First-principles data

[HISS] Mg2Sn2GeO8 [C2/m]: calculated Eg^dir = 5.353 eV, harmonic mean of the directional hole effective masses = 2.928 m_e
[hybrid DFT (HSE06)] hexagonal NaICl2 [No. 194], (10-10) facet, 11.4 Å thin film: calculated Eg^dir = 2.590 eV
[HSEsol] LiBaP [P63/mmc], (11-20) surface, 6.7 Å film: calculated Eg^dir = 0.845 eV
[DFT (r2SCAN)] orthorhombic Li2CsSb [No. 59], (100) facet, 4.8 Å thin film: calculated Eg^dir = 1.500 eV
[HSEsol] orthorhombic SnCdTlKTe4 [No. 23]: calculated Eg^dir = 1.850 eV
[hybrid DFT (HSE06)] monoclinic RbBr2Cl [No. 8], (010) facet, 7.7 Å thin film: calculated Eg^dir = 3.152 eV
[r²SCAN+D3(BJ)-ATM] monoclinic FrSeO2F [No. 11]: calculated Eg^dir = 3.971 eV
[HSE12] SrLaGaO4 [I4mm], (100) surface, 3.8 Å film: calculated Eg^dir = 4.612 eV
[hybrid DFT (HSE06)] rhombohedral potassium azide [No. 166], (11-20) facet, 10.3 Å thin film: calculated Eg^dir = 4.787 eV
[hybrid DFT (HSE06)] monoclinic CdNaSbS3 [No. 15], (001) facet, 16.5 Å thin film: calculated Eg^dir = 2.934 eV
[hybrid DFT (HSE06)] tetragonal ZnHgMg2S4 [No. 121], (100) facet, 11.3 Å thin film: calculated Eg^dir = 3.008 eV
[hybrid DFT (HSE06)] tetragonal Cs2SeF4Cl2 [No. 87], (101) facet, 5.8 Å thin film: calculated Eg^dir = 4.117 eV
[hybrid DFT (HSE06)] orthorhombic MgCa2S3 [No. 71], (001) facet, 11.6 Å thin film: calculated Eg^dir = 3.319 eV
[GW (G0W0@r²SCAN)] Sn4TeS7 [P3m1], sheet, 2 layers: calculated Eg^dir = 1.858 eV
[PBEsol+D3(BJ)] monoclinic Ga6Te2Se3S [No. 8], atomically thin sheet, 2L: calculated Eg^dir = 1.604 eV
[hybrid DFT (HSE06)] Rb2PBr5, (100) thin film, ~12 Å thick, indexed on the ordered crystal's axes, outermost Br replaced by I: calculated Eg^dir = 2.899 eV
[HISS] SrAg2Te2 [P-3m1]: calculated Eg^dir = 2.113 eV
[hybrid DFT (HSE06)] TiZnBaSe4, (100) thin film, ~12 Å thick, indexed on the ordered crystal's axes, outermost Se replaced by Te: calculated Eg^dir = 2.357 eV
[hybrid DFT (HSE06)] YScTe3 [P21/m], (010) surface, 6.3 Å film: calculated Eg^dir = 1.517 eV
[r²SCAN+D3(BJ)-ATM] monoclinic iridium diphosphide [No. 14], (010) facet, 11.6 Å thin film: calculated Eg^dir = 0.408 eV
[SOGGA] rhombohedral ZrCaP2 [No. 160], (11-20) facet, 7.6 Å thin film (remark: doubtful: the gap is so narrow that the bands may be crossed or inverted): calculated Eg^dir = 0.258 eV
[hybrid DFT (HSE06)] orthorhombic Pb2CaTe3 [No. 71], (010) facet, 6.4 Å thin film: calculated Eg^dir = 1.919 eV
[hybrid DFT (HSE06)] cadmium oxide, (110) thin film, ca. 11 Å thick, outermost cadmium exchanged for magnesium: calculated Eg^dir = 2.427 eV
[hybrid DFT (HSE06)] MgLaCuP2 [P3m1], (11-20) surface, 4.1 Å film: calculated Eg^dir = 1.908 eV
[HISS] tetragonal InCd2NaS4 [No. 121], (100) facet, 9.0 Å thin film: calculated Eg^dir = 2.871 eV
[HISS] orthorhombic Ag2TeS2Se [No. 36], (010) facet, 12.6 Å thin film: calculated Eg^dir = 2.560 eV
[hybrid DFT (HSE06)] K2SnBr4 [C2/m], (100) surface, 18.6 Å film: calculated Eg^dir = 3.340 eV
[HISS] triclinic Bi2BaF12 [No. 2]: calculated Eg^dir = 5.813 eV, harmonic mean of the directional hole effective masses = 5.072 m_e
[HSEsol] CdZrF6 [Fm-3m], (001) surface, 12.7 Å film: calculated Eg^dir = 7.637 eV
[hybrid DFT (HSE06)] BeTlCl3 [C2/m], (110) surface, 20.4 Å film: calculated Eg^dir = 5.388 eV
[DFT (PBEsol)] rhombohedral LuYO3 [No. 148], (0001) facet, 14.9 Å thin film: calculated Eg^dir = 2.372 eV
[r²SCAN+D3(BJ)] monoclinic TeAsI [No. 11]: calculated Eg^dir = 1.028 eV